First-principles data

Calculations on KVO2 [I-42d] with r2SCAN yield a largest local moment of 1.46 μB, a saturation magnetic polarisation J_s of 0.38 T and a ferromagnetic stabilization energy relative to the lowest competing magnetic order of 16 meV per magnetic atom.
With r2SCAN, we obtain for U2BN [P-3m1] a largest local moment of 1.52 μB, a saturation magnetic polarisation J_s of 0.00 T, a magnitude of the spin polarization at the Fermi level of 0.0 % and a ferromagnetic stabilization energy relative to the lowest competing magnetic order of -4.5 meV per magnetic atom.
Calculations on EuCo2P2 [I4/mmm] with r2SCAN yield a largest local moment of 6.73 μB, a saturation magnetic polarisation J_s of 1.23 T, a magnitude of the spin polarization at the Fermi level of 37 % and a ferromagnetic stabilization energy relative to the lowest competing magnetic order of 3 meV per magnetic atom.
Calculations on SrNi2Pd3 [P6/mmm] with r2SCAN yield a largest local moment of 0.81 μB, a saturation magnetic polarisation J_s of 0.24 T, a magnitude of the spin polarization at the Fermi level of 70 % and a ferromagnetic stabilization energy relative to the lowest competing magnetic order of 8.7 meV per magnetic atom.